monoclinic β-Ga2O3 (C2/m) with 4.17% of the Ga atoms replaced by Mo (1.6×10²¹ cm⁻³) (neutral dopant in a periodic supercell, site coordinated by 6 O, undoped r2SCAN lattice parameters, without SOC) was studied in HSE06 on r2SCAN geometries (remark: not checked against measurements), where its mean energy of the minority-spin Mo d level in the conduction band (above the valence band edge) equals 6.87 eV, its bottom of the minority-spin Mo d level in the conduction band (above the valence band edge) equals 6.55 eV, its top of the minority-spin Mo d level in the conduction band (above the valence band edge) equals 7.16 eV, its occupation of the minority-spin Mo d state in the CB equals 0.0 % and its share on Mo of the minority-spin Mo d level in the conduction band equals 65 %.
Within LAK on r2SCAN geometries, the β polymorph of Ga2O3 (C2/m) with 9.5×10²⁰ molybdenum atoms per cm³ in place of 2.5% of its gallium atoms (neutral dopant in a periodic supercell, site coordinated by 6 O, undoped r2SCAN lattice parameters, without SOC) (remark: not checked against measurements) is found to have a mean energy of the minority-spin Mo d level in the conduction band (above the valence band edge) of 5.76 eV, a bottom of the minority-spin Mo d level in the conduction band (above the valence band edge) of 5.48 eV, a top of the minority-spin Mo d level in the conduction band (above the valence band edge) of 6.04 eV, an occupation of the minority-spin Mo d state in the CB of 0.0 % and a share on Mo of the minority-spin Mo d level in the conduction band of 68 %.